| formula | symmetry | theory | remark | magnetic moment [μB/atom] |
|---|---|---|---|---|
| InCrO4Cl | P4/n | r2SCAN+rVV10 | - | 0.00 |
| beta-As2Mg3 | #164 | r2SCAN | - | 0.00 |
| arsenolite (As4O6) | #227 | r2SCAN | - | 0.00 |
| rhombohedral Ag2Cd3Cl8 | #166 | r2SCAN+rVV10 | - | 0.00 |
| orthorhombic Bi4O9Sm2 | #72 | r2SCAN | 4f moments left out | 0.00 |
| orthorhombic B2SiTa2 | #59 | r2SCAN+rVV10 | - | 0.00 |
| cubic CLa3N3Th | #221 | r2SCAN | - | 0.00 |
| chalcopyrite As2BeSn | #122 | r2SCAN+rVV10 | - | 0.00 |
| orthorhombic CsO3P | #62 | r2SCAN | - | 0.00 |
| Ba2NiMnO6 | P-3m1 | r2SCAN+U | - | 0.00 |
| orthorhombic F4GaTl | #62 | r2SCAN+rVV10 | - | 0.00 |
| rhombohedral KLiNb2O6 | #146 | HSE06+D3 | - | 0.00 |